Computed values

Si(100)-(2×1):F with one F per dimer atom, etch step (*Si)2(*SiF)SiF + Cl2(g) → (*Si)2SiClF + *SiClF (Cl2 breaking the Si-Si dimer bond), lateral cell size: 1.18 nm² by r2SCAN+rVV10 → zero-point correction to the activation barrier (from the adsorbed state) -0.01 eV, zero-point correction to the transition-state energy (relative to the separated reactants) 0.00 eV, zero-point correction to the adsorption energy before reaction 0.01 eV
Ge(100)-(2×1):H with one H per dimer atom, etch step (*Ge)2(*GeH)GeCl + HCl(g) → (*Ge)(*GeH)GeCl2 + *GeH (HCl breaking the Ge-Ge back bond), lateral cell size: 1.28 nm² by r2SCAN+rVV10 → zero-point correction to the activation barrier (from the adsorbed state) -0.08 eV, zero-point correction to the transition-state energy (relative to the separated reactants) -0.04 eV, zero-point correction to the adsorption energy before reaction 0.04 eV, zero-point correction to the reaction energy (from the separated reactants to the product) 0.04 eV
α-cristobalite SiO<sub>2</sub>(101) slab with 4.9 single Si–OH groups per square nanometer of surface, reaction O-In(NMe2)2* + H2O → O-In(NMe2)(OH)* + HNMe2 (co-reactant's ligand exchange; following O-H* + In(NMe2)3 → O-In(NMe2)2* + HNMe2; the grafted In is bonded to one O and one OH of the surface), computational cell spanning 1.63 nm^2 by r2SCAN+rVV10 (remark: the starting surface has a lower form) → zero-point correction to the activation barrier (from the adsorbed state) -0.04 eV, zero-point correction to the transition-state energy (relative to the separated reactants) 0.07 eV, zero-point correction to the adsorption energy before reaction 0.11 eV, zero-point correction to the reaction energy (from the separated reactants to the separated products) 0.08 eV
(0001)-oriented beta-Si<sub>3</sub>N<sub>4</sub> with surface concentrations of 6.0 NH<sub>2</sub>/nm2 and 6.0 NH/nm2, reaction N-H* + N-InMe2* → (N)2InMe* + CH4 (later ligand exchange; following N-H* + InMe3 → N-InMe2* + CH4; the grafted In is bonded to one N and two NH2 of the surface), computational cell spanning 1.50 nm^2 by r2SCAN+rVV10 → zero-point correction to the activation barrier -0.14 eV, zero-point correction to the reaction energy (to the separated products) -0.09 eV